DFT results

r²SCAN predicts that Y7Te [Cmcm] has a formation enthalpy of -0.4 eV per atom.
r2SCAN+rVV10 predicts that C13H13NO2 [Cc] has a density-of-states mass of conduction electrons of 15 m₀, an effective density of states in the conduction band at 300 K of 1.4e+21 cm^-3, a ΔE to next CB of 0.00 eV, a hole effective mass m_p* of 15 m₀, a density-of-states mass m_d* for holes of 13 m₀ and a hole effective density of states (Nv) at 300 K of 1.2e+21 cm^-3.
r²SCAN gives Ba5Si2N6 [P212121] a K/μ of 2.62, a longitudinal acoustic velocity of 4.29 km s⁻¹, a shear-wave speed c_s of 2.16 km s⁻¹, a mean sound velocity v_m of 2.42 km s⁻¹, a characteristic Debye temperature Θ of 270 K and a minimum phonon thermal conductivity of 0.68 W/(m K).
r²SCAN gives Re4Al11 [P-1] an elastic modulus c44 of 99.3 GPa, an elastic modulus c55 of 107 GPa, an elastic modulus c66 of 94.7 GPa, an elastic modulus c14 of -20.9 GPa, an elastic modulus c15 of 11.1 GPa and an elastic modulus c16 of 46.8 GPa.
r²SCAN predicts that Mg4TaPd5 [P4/mmm] has a ħω_p of 5.21 eV, a √⟨v_F²⟩ of 6.72 ×10⁵ m/s, a resistivity–mean free path product (ρλ) of 13.2 ×10⁻¹⁶ Ω m², a minimum unscreened plasma frequency of 5.03 eV, a maximum Drude plasma frequency of 5.54 eV and a ρλ along the most favorable axis of 13.0 ×10⁻¹⁶ Ω m².
r²SCAN predicts that the 99Ru Mössbauer spectrum of Y3RuSi3 [C2/m] has a δ_IS (Ru, rel. to Ru metal) of -0.29 mm/s, an electric quadrupole interaction parameter eQV_zz for ruthenium of -0.30 mm/s, a principal component of the electric field gradient at the ruthenium site of -3.90 ×10²¹ V/m² and a Ru quadrupolar asymmetry parameter η_Q of 0.90.
r2SCAN+U predicts that CsNpPuO6 [C2/m] has an absolute local spin moment on Np including SOC of 0.92 μ_B, an absolute local spin moment on Pu including SOC of 2.57 μ_B and a total spin magnetic moment with spin-orbit coupling of 2.83 μB per formula unit.
r2SCAN+rVV10 predicts that KSrPmBr6 [P-31c] has a valence-band separation E_v1 − E_v2 of 0.01 eV.
r²SCAN predicts that HfZrNiRh [F-43m] has a Fermi-level DOS including spin-orbit effects of 0.87 per eV per atom and a cohesive energy including spin-orbit coupling of 5.94 eV per atom.
r²SCAN gives Y5Al [Cmmm] a (ρλ)_max (worst transport axis) of 45.7 ×10⁻¹⁶ Ω m².
r2SCAN+rVV10 gives In3Sn3Se8 [R-3m] a formation enthalpy of -0.5 eV per atom.
r²SCAN gives TbNi3Ga2 [P6/mmm] a ħω_p of 4.02 eV, a √⟨v_F²⟩ of 4.37 ×10⁵ m/s, a resistivity–mean free path product (ρλ) of 14.9 ×10⁻¹⁶ Ω m², a minimum unscreened plasma frequency of 2.14 eV, a maximum Drude plasma frequency of 6.26 eV and a ρλ along the most favorable axis of 6.56 ×10⁻¹⁶ Ω m².